Calculated properties

DFT-r2SCAN predicts that hexagonal ZrBeSi in P6₃/mmc, No. 194 has a calculated density of 4.89 g/cc, an energy above the lowest-energy combination of other phases of -106 meV per atom, an atomisation energy per atom of 5.50 eV/atom and a total density of states (TDOS) at EF of 0.14 per eV per atom. When ZrBeSi (P63/mmc) is measured, the density is 4.95 g/cm³ (filled NiAs type, X-ray diffraction).

r2SCAN+rVV10 predicts that BaF₂(111) (Fm3̄m)/PbSe(111) (Fm3̄m) has a work per unit area to separate the interface into two free surfaces of 0.318 J/m2, a shortest nearest-neighbor distance across the interface of 3.09 Å and an interfacial dipole of -0.238 eV.

r2SCAN+rVV10 predicts that BN(0001) (P6₃/mmc)/Ge(111) (Fd3̄m) has a work per unit area to separate the interface into two free surfaces of 0.325 J/m2, a shortest nearest-neighbor distance across the interface of 3.18 Å and an interfacial dipole of -0.558 eV.

r2SCAN+rVV10 gives WSi₂N₄ monolayer contacted by Pt(110) a work of adhesion W_adh for rigid separation of 0.753 J/m2, an interlayer distance of 2.38 Å, a contact work function of 5.35 eV and a vacuum level shift on adding the 2D layer of -1.45 eV.